When a surface O atom (bonded to H and Si, and to Ru of the adsorbate; 0.3 Å below the adsorbate-free surface's top heavy atom) beside the adsorbed product of the step Ru(chd)(CO)3 → Ru(chd)(CO)2* + CO (chd = 1,3-cyclohexadiene) on (101) face of alpha-cristobalite SiO₂ carrying 4.9 hydroxyls per square nanometre as single silanols (adsorbed at an areal density of 0.61/nm²) is calculated with r2SCAN+rVV10 (remark: the product may have lower forms), the d_O-H is 0.97 Å, the d_O-Si is 1.65 Å and the O–Ru(ads) bond length is 2.33 Å. We ran r2SCAN+rVV10 on a surface O atom (bonded to H and Al, and to Al of the adsorbate; donating 2 H bonds to O; 0.2 Å above the adsorbate-free surface's top heavy atom) beside the adsorbed product of the step O-H* + AlEt3 → O-AlEt2* + C2H6 on hydroxylated α-Al2O3(0001), with 15.3 bridging OH per nm² (coverage 0.73 per nm²) (remark: the product may have lower forms) and found that its d_O-H is 0.99 Å, its d_O-Al is 1.88 Å, its O–Al(ads) bond length is 1.89 Å and its r(H···O) of the shortest donated H-bond is 1.83 Å.